Calculated properties

When tetragonal CoMn3Ni4 (P4/mmm) (+0.8% uniaxial strain along [110]) is calculated with MEAM (force field) (remark: not the ground state), the minimum optical phonon frequency ω_min at the Γ point (imaginary modes negative) is 66.78 cm⁻¹.
When tetragonal ordered Hg0.25Cd0.75Te (I-42m) is calculated with GGA-PBEsol, the minimum optical phonon frequency ω_min at the Γ point (imaginary modes negative) is 28.20 cm⁻¹, the lattice thermal conductivity at 300 K, averaged over x, y and z is 2.119 W/(m K), the κL,c(300 K) is 2.164 W/(m K) and the mean κ_lat of the monoisotopic crystal at T = 300 K is 2.129 W/(m K).